First-principles data

Compound	System	Theory	Remark	Result
C_O + H near the interface of amorphous HfO2 on amorphous InGa3Zn2O8	6.8 Å from interface 2 on the amorphous InGa3Zn2O8 side	r²SCAN	one site in one model; one charge is only metastable; the glass itself may hold the carrier; the passivant doesn't stay bonded at the defect; includes a wider rearrangement of the stack; an unsure charge correction; the same calculation in HSE06 missed its lab check	E(+7/-1) − EV, with EV of amorphous InGa3Zn2O8 1.83 eV
nitrogen substituting for oxygen near the interface of amorphous Al2O3 on amorphous InGa3Zn2O8	6.3 Å from interface 1 in a-InGa3Zn2O8, coordinated by 1 Ga, 2 In and 1 Zn	HISS	one site in one model; includes a wider rearrangement of the stack; not converged with the cell's size; an unsure charge correction; the same calculation in HSE06 missed its lab check	E(+5/+3) − EV, with EV of amorphous InGa3Zn2O8 2.72 eV